Within RPBE ΔSCF on r²SCAN+rVV10 geometries, a surface Mo atom (bonded to 10 Mo, and to O of the adsorbate; level with the adsorbate-free surface's top heavy atom; one of 3 alike) beside intact adsorbed HCOOH on clean Mo(110) (adsorbate coverage of 0.89 per nm²) is found to have a Mo 3d5/2 BE (vs. E_F, one-point calibration to experiment) of 227.83 eV and a XPS chemical shift of Mo 3d5/2 from the substrate component of -0.07 eV.